Simulation summary

When Sc-doped polar orthorhombic ZrO2 (Pca2₁) with Sc on 12.5% of cation sites and charge-compensating vacancies on 3.12% of O sites ((001) film at 0% biaxial strain, one quasi-random Zr28Sc4O62 cell) is calculated with r2SCAN+rVV10, the mean Born effective charge of Sc is 3.96 e, the mean Born effective charge of Zr is 5.32 e and the mean Born effective charge of O is -2.66 e.
We ran r2SCAN+rVV10 on cation–anion codoped Pca2₁ HfO2 (Sc on 6.25% of cation sites, H on 3.12% of anion sites) (stress-free, one quasi-random Hf30Sc2O62H2 cell) and found that its mean Born effective charge of Sc is 3.88 e, its mean Born effective charge of Hf is 5.18 e, its mean Born effective charge of O is -2.60 e and its mean Born effective charge of H is -0.97 e.